ordered InAs0.8Sb0.2 (space group I-4m2) / B3LYP / calculated bandgap energy: 0.20 eV